According to LDA, GaAl2As3 (space group I-4m2) has a cell volume per atom of 22.4 A^3/atom.